Simulation summary

We ran MS1 on As2CsKNaRb3 (space group P3m1) (remark: doubtful: it includes the strain energy of another functional's geometry) and found that its energy of mixing from Rb4KNaAs2 and Cs4KNaAs2 in the P-6m2 structure is 2.797 meV/atom.